First-principles data

Compound & Space group & System & Method & Theoretical VBM–CBM gap [eV] & experimental value \\
\hline
Au₂AlGaS₄ & I-4 & - & EV93 & 0.94 & - \\
epsilon-tantalum(III) nitride & P-62m & -0.8% biaxial strain in the (0001) plane & HISS+SOC & 0.00 & unstrained TaN (ε, hexagonal, P-62m): band gap 0 eV (a metal, no gap) \\
Ba₂PdO₃ & Immm & - & HSE06 hybrid DFT & 1.71 & - \\
Cs₂MgH₄ & I4/mmm & +1.2% biaxial strain in the (100) plane & HISS & 4.39 & - \\
Ba₃Mg₅Ge₄ & P-43m & - & DFT-LDA & 0.00 & - \\
ScNb₂Al & P4/mmm & - & HSE06 hybrid DFT & 0.00 & - \\
Ca₂SiSe₅ & Cm & - & HISS & 1.85 & - \\
carborundum & Cmmm & - & revTPSS & 0.00 & SiC (4H, P63mc): band gap 3.2 eV (indirect) \\
MgB₂C₂ & Pnnm & +5.4% shear strain between [010] and [001] & SCAN0 & 3.08 & - \\
Co4PtAl5 & P4/mmm & - & PBEsol+DMFT & 0.00 & - \\
RuPt & P4/mmm & +3.6% shear strain between [100] and [001] & HSE06 hybrid DFT & 0.00 & - \\
B19 VPt & - & - & DFT-LDA & 0.00 & - \\
disodium diselenide & P-62m & - & TASK & 0.00 & - \\
Ba₂Ga₂Al₂Se₅S₃ & P1 & - & r2SCAN meta-GGA & 2.62 & - \\
HgPb₃Se₃Te & R3m & - & DFT (PBEsol) & 0.52 & - \\
KGaAsH & P3m1 & - & PBE0 & 2.54 & - \\
CaCdAsH & P6₃mc & on the lattice of CaCdPH & r2SCAN meta-GGA & 1.38 & - \\
MoV₂C₂ & R-3m & on the lattice of ZrV2C2 & HSE06 hybrid DFT & 0.00 & - \\
InGa6P7 & R3m & -2% biaxial strain in the (0001) plane & HSE06 hybrid DFT & 1.75 & - \\
BaPtInSn2 & Imm2 & -0.8% biaxial strain in the (001) plane & SG4 & 0.00 & - \\
MnFe₂Pt & R-3m & on the lattice of MnFe2Ni & HSE06 hybrid DFT & 0.00 & - \\
TlNaS & P4/nmm & - & DD-PBE0 & 1.97 & - \\
Si4GePd3 & R3 & - & HSE06 hybrid DFT & 0.00 & - \\
YRbO₂ & R-3m & - & DD-RSH-CAM & 3.44 & - \\
LiMgBO3 & P-1 & on the lattice of LiCdBO3 & HSE06 hybrid DFT & 5.91 & - \\
Na₂YBiTe₃Se & Pm & - & DD-PBE0 & 2.17 & - \\
Hg₇Se₅Te₂ & R3m & - & HSEsol & 0.00 & - \\
NaAcSbH & P-6m2 & +2% uniaxial strain along [0001], other dimensions held & DFT (PBEsol) & 0.78 & - \\
K₃HCl₂ & P-3m1 & +0.75% uniaxial strain along [11-20] & HSE06 hybrid DFT & 4.65 & - \\
ZnAl₂SnN₄ & Pm & - & GW (G₀W₀@r2SCAN) & 2.39 & - \\
RuAuZnSn & F-43m & - & PBEsol+DMFT & 0.00 & - \\
Sr4ZnCdAs4 & Cm & on the lattice of Ca4ZnCdAs4 & DFT (PBEsol) & 0.66 & - \\